According to r²SCAN, amorphous indium gallium zinc oxide (In:Ga:Zn = 2:3:1 in atomic ratio) with interstitial oxygen (at a site where it rests at charge 0 as a peroxide ion, with O bonded to Ga at 1.95 Å, In at 2.11 Å, and O bonded to Ga at 2.09 Å, In at 2.17 Å, In at 2.27 Å, Fermi level at the conduction band minimum, against ½O2) (remark: a learned potential made the glass; not checked against measurements, and a related check on crystals missed; a single hole may be bound too weakly; one site in one model; a lower form of another sort isn't counted) has a defect formation energy, q = -1 of 0.06 eV.
According to RPBE//rev-vdW-DF2, SiOC(CH3)(CHC(CH3)(O)) on the Si-terminated NiSi2(111) surface (remark: the same calculation in rev-vdW-DF2 missed its lab check) has a formation energy (gas-phase reference states: CH4, H2O, SiH4, H2) of 5.99 eV.
At the optB88-vdW//rev-vdW-DF2 level, Ni(111) with adsorbed CH3N(C)CH (remark: the same calculation in rev-vdW-DF2 missed its lab check) shows an energy of formation from CH4(g), NH3(g) and H2(g) of 4.03 eV.
At the r²SCAN level, Ga_Al near the a-Al2O3/a-InGaZn4O7 interface (2.0 Å into the amorphous Al2O3 from interface 1, at a site bonded to 4 O, Fermi level at the VBM of amorphous InGaZn4O7, against α-Ga and fcc Al) (remark: one site in one model; not checked against measurements) shows a formation energy (q = 0) of 2.94 eV.
According to optB88-vdW//rev-vdW-DF2, Ir(111) with adsorbed Si(CH3)2 (remark: the same calculation in rev-vdW-DF2 missed its lab check) has an energy of formation from CH4(g), SiH4(g) and H2(g) of -1.42 eV.
At the optB88-vdW//rev-vdW-DF2 level, SiBr2CH3 on Si-terminated C54-TiSi2(111) (remark: the same calculation in rev-vdW-DF2 missed its lab check) shows a formation energy (gas-phase reference states: CH4, SiH4, HBr, H2) of -2.35 eV.
At the HSE06 (relaxed in HSE06) level, one N atom replacing one O atom in a-Ga2O3 (at an O site originally bonded to Ga at 1.84 Å, Ga at 1.84 Å, Ga at 1.91 Å, Fermi level at the conduction band minimum, against ½N2 and ½O2) (remark: a learned potential made the glass; not checked against measurements, and a related check on crystals missed; one site in one model; may include the glass's own relaxation) shows a defect formation energy, q = +1 of 6.66 eV, a defect formation energy, q = 0 of 4.25 eV and a defect formation energy, q = -1 of 2.66 eV.
At the HISS level, self-trapped holes (a peroxide at charge +2) in amorphous InGaZnO4 of low density (5.24 g/cm³) (mean over sites at the top of the valence band, Fermi level at the conduction band minimum, against the perfect film) (remark: a learned potential made the glass; not checked against measurements, and a related check on crystals missed) shows a defect formation energy, q = +2 of 4.65 eV.
According to r2SCAN+rVV10//rev-vdW-DF2, atomic P adsorbed on Ni-terminated δ-Ni2Si(100) (axes b < a < c) (remark: the same calculation in rev-vdW-DF2 missed its lab check; the surface itself rearranges) has a reaction energy of formation from gaseous PH3 and gaseous H2 of -1.37 eV.
At the HSE06 level, one Cl atom replacing one O atom in amorphous In-Ga-Zn oxide (In:Ga:Zn atomic ratio 1:1:4) (at an O site originally bonded to Ga at 1.85 Å, Ga at 1.85 Å, Zn at 1.92 Å, Fermi level at the conduction band minimum, against ½Cl2 and ½O2) (remark: a learned potential made the glass; not checked against measurements; one site in one model; includes a lasting rearrangement of the glass) shows a defect formation energy, q = -1 of 3.82 eV.
According to RPBE//rev-vdW-DF2, Ru(0001) with adsorbed CH3CH2CHC (remark: the same calculation in rev-vdW-DF2 missed its lab check) has a reaction energy of formation from gaseous CH4 and gaseous H2 of 3.65 eV.
According to rev-vdW-DF2, CH3N(CH3)NH adsorbed on N/Ti-terminated TiN(100) (remark: this method missed its lab check) has an energy of formation from CH4(g), NH3(g) and H2(g) of 2.29 eV.